Calculated properties

Compound	Symmetry	Functional	Remark	Formation energy [eV atom⁻¹]
orthorhombic Ca5YAg3	Amm2	rMS-RPBEl	doubtful: it includes the strain energy of another functional's geometry	-0.17
tetragonal CsNa2TaSe4	I-42m	WC	doubtful: it includes the strain energy of another functional's geometry	-1.00
tetragonal CdZn2HgTe4	I-4	SevenNet-l3i5 (machine-learned potential)	-	-0.40
hexagonal Ti6Sn2Pt	P-62m	optB86b-vdW	doubtful: it includes the strain energy of another functional's geometry	-0.46